Calculated properties

At the HSE06 hybrid DFT level, BiNaSeTe [P3m1, trigonal] (superlattice period 3 + 3) shows a theoretical band gap of 1.02 eV.
According to RPBE+D3(BJ), a two-dimensional (2D) nanosheet of InTe (indium telluride) (parallel-stacked bilayer with Te in the hollow position) (remark: doubtful) has a VBM depth below vacuum of 4.94 eV.
According to DFT (PBEsol), IrPt intermetallic [P-6m2, hexagonal] (superlattice period 1 + 1) has a crystal density of 22.05 g/cc, a mean NN distance of 2.739 Å, a lattice parameter along the a axis of 2.739 Å, a unit-cell parameter c of 4.490 Å, an average distance from Ir to its 12 nearest neighbors of 2.742 Å and an average distance from Pt to its 12 nearest neighbors of 2.742 Å.
At the DFT-LDA level, Sn2ZrRuO6 [R3m] shows a net spin moment of 0.20 Bohr magnetons per atom.
At the optB88-vdW level, PdPtGe2 (palladium platinum germanide) [P21/c, monoclinic] (superlattice period 2 + 2) shows a formation enthalpy of -0.39 eV per atom.
At the DFT (PBE) level, KLiNbO6Ta [R3, rhombohedral] (superlattice period 2 + 2) (remark: doubtful: the result may have an error that comes from the set-up or the analysis) shows a conduction-band effective mass of 0.94 m_e.
At the AM05 level, Zr2TaTiSi4 (zirconium tantalum titanium silicide) [Pm, monoclinic] (superlattice period 2 + 2) (remark: doubtful: it includes the strain energy of another functional's geometry) shows a formation enthalpy of -0.86 eV per atom.
According to SevenNet-l3i5+D3(BJ) (machine-learned potential), ScTaO4 (scandium tantalum oxide) [Cmmm, orthorhombic] has a cell volume per atom of 12.0 A^3/atom.